r2SCAN run on NaHg₅ (Cmmm, orthorhombic) finished: L* (CIELAB colour) = 78, a* = 1, CIE b* = -10, metric chroma C*ab = 10
r2SCAN run on Sr₆Ag₅ (Immm, orthorhombic) finished: L* (CIELAB colour) = 74, a* = 4, CIE b* = 3, metric chroma C*ab = 5